First-principles data

PBEsol run on ScRuNiZn (#216), Hf_Sc, 1-in-8 replacement finished: density of states within about 0.4 eV of the Fermi level = 0.657 states/eV per atom
HISS+SOC run on TiTaNb3C4 (Cm) finished: density of states within about 0.4 eV of the Fermi level = 0.266 states/eV per atom
LDA run on HfNi₂Si₂ (#139), Sb_Ni, 1-in-10 replacement finished: density of states within about 0.4 eV of the Fermi level = 0.391 states/eV per atom
r²SCAN+D3(BJ) run on 2Ha-TaSe₂, Sb_Se, 1-in-16 replacement (remark: doubtful: the cells may differ in a second way, such as a distortion that only some of them made, so their differences needn't come from the stated change) finished: density of states within about 0.4 eV of the Fermi level = 0.616 states/eV per atom
HSE06 run on La₂Zn₂AlIn (#8) finished: density of states within about 0.4 eV of the Fermi level = 0.463 states/eV per atom, shear modulus (Hill average) = 41.25 GPa, Young's modulus (Hill average) = 99.24 GPa, Poisson's ratio (Hill average) = 0.203, longitudinal speed of sound in a polycrystal = 4.224 km/s, transverse speed of sound in a polycrystal = 2.579 km/s
rVV10 run on V2CS2 (P-3m1) finished: density of states within about 0.4 eV of the Fermi level = 0.396 states/eV per atom
OFR2 run on Y₂TeS (#160), I_Te, 1-in-13 replacement (remark: doubtful: the average over energy may be far from the value at the Fermi level itself, and can even change the other way) finished: density of states within about 0.4 eV of the Fermi level = 0.393 states/eV per atom
PBEsol run on VMo₂S₄ (#2), W_Mo, 1-in-8 replacement (remark: doubtful: the cells may differ in a second way, such as a distortion that only some of them made, so their differences needn't come from the stated change) finished: density of states within about 0.4 eV of the Fermi level = 0.489 states/eV per atom, largest spin moment on one atom = 1.441 μB
HSE06 run on Ti₅In₂Bi (#139), Ag_In, 1-in-8 replacement finished: density of states within about 0.4 eV of the Fermi level = 0.649 states/eV per atom
SOGGA run on B₅N₄As (#44) finished: density of states within about 0.4 eV of the Fermi level = 0.038 states/eV per atom
PBEsol run on ZnCuO2 (P4/mmm) finished: density of states within about 0.4 eV of the Fermi level = 0.367 states/eV per atom, shear modulus (Hill average) = 56.64 GPa, Young's modulus (Hill average) = 155.0 GPa, energy of mixing from ZnO and CuO in the Fm-3m structure = 1.706 meV/atom, Poisson's ratio (Hill average) = 0.368, longitudinal speed of sound in a polycrystal = 6.193 km/s
BEEF-vdW run on HfZr₄TiN₆ (#156), Se_N (site 1 of 6), 1-in-18 replacement finished: density of states within about 0.4 eV of the Fermi level = 0.359 states/eV per atom
TM run on Co2In3AgCu4 (Amm2) finished: density of states within about 0.4 eV of the Fermi level = 0.466 states/eV per atom, spin polarisation near the Fermi level = -34.06 %, largest spin moment on one atom = 1.650 μB
r2SCAN run on Pd₇Au (#225) finished: density of states within about 0.4 eV of the Fermi level = 1.513 states/eV per atom
HSE06 run on Zr2Si (I4/mcm), In substituting for Zr, 1 in 16 finished: density of states within about 0.4 eV of the Fermi level = 0.446 states/eV per atom
r²SCAN+SOC run on ScPdAuZn (#216), Sc_Pd×, 32-atom supercell finished: density of states within about 0.4 eV of the Fermi level = 0.532 states/eV per atom
r2SCAN run on Y₂Pd₂In (#127) finished: density of states within about 0.4 eV of the Fermi level = 0.544 states/eV per atom
r2SCAN run on Hf₃Co₆B₃Si₂Ge (#42) finished: density of states within about 0.4 eV of the Fermi level = 0.436 states/eV per atom, energy of mixing from HfCo2BSi and HfCo2BGe in the I4mm structure = 2.992 meV/atom
HSE12 run on YPt₄GaAl₂ (#166), V_Y×, 32-atom supercell finished: density of states within about 0.4 eV of the Fermi level = 0.262 states/eV per atom
mBEEF run on Ti₅V₃Al₂N₆ (#156) finished: density of states within about 0.4 eV of the Fermi level = 0.522 states/eV per atom
PBEsol run on Nb2CoPt (P4/mmm), neutral Co vacancy, 32-atom cell finished: density of states within about 0.4 eV of the Fermi level = 0.888 states/eV per atom, spin polarisation near the Fermi level = -1.43 %, net spin moment of the cell = 1.126 μB, largest spin moment on one atom = 0.566 μB
r²SCAN+rVV10 run on HfTi₄Se₈Te₂ (#164), Al_Ti (site 1 of 2), 1-in-12 replacement finished: density of states within about 0.4 eV of the Fermi level = 0.322 states/eV per atom
PBEsol run on W₄MoC₅ (#187), Ti_W (site 1 of 2), 1-in-16 replacement finished: density of states within about 0.4 eV of the Fermi level = 0.253 states/eV per atom
OFR2 run on AlB₂ (#191) finished: density of states within about 0.4 eV of the Fermi level = 0.137 states/eV per atom